DFT (LDA) predicts that a Janus WSSe homobilayer with atomic sequence S-W-Se-Se-W-S and stacking sequence AbA BcB from bottom to top (out-of-plane pressure of 2 GPa, stacking labeled bottom to top, anions in uppercase) (remark: not checked against measurements) has an interlayer spacing d (between the facing atomic planes) of 2.932 Å, an electrostatic potential of the top vacuum region relative to the bottom one of -74.9 mV, a rigid-layer shear mode frequency of 22.5 cm⁻¹, a rigid-layer breathing mode frequency of 36.9 cm⁻¹, an energy difference between the two topmost valence bands at K of 102 meV and an average electrostatic potential at the top-layer atoms relative to the bottom-layer atoms of -70.1 mV.

optB86b-vdW predicts that a bilayer of GaSe-type In2SSe (S-In-In-Se from the bottom) in AbbA BaaB stacking (registry given bottom first, anions in caps) (remark: not checked against measurements; sensitive to the choice of valence shells) has an interlayer spacing d (between the facing atomic planes) of 3.031 Å.